First-principles data

[HSE06 with spin-orbit coupling] SiSe (Cmcm, no. 63): calculated band gap = 0.53 eV
[HSE06, with the vacuum from r2SCAN+rVV10] CdAs2O6 (P-31m), (10-11) surface: ionization energy I from DFT-HSE06 = 9.26 eV, HSE06 electron affinity of the most stable surface = 5.02 eV